DFT results

Calculations on Ga2SeS (space group P-6m2) (-2% uniaxial strain along [1-100]) with PBE+D3(BJ) yield a volume of 22.9 Å³/atom.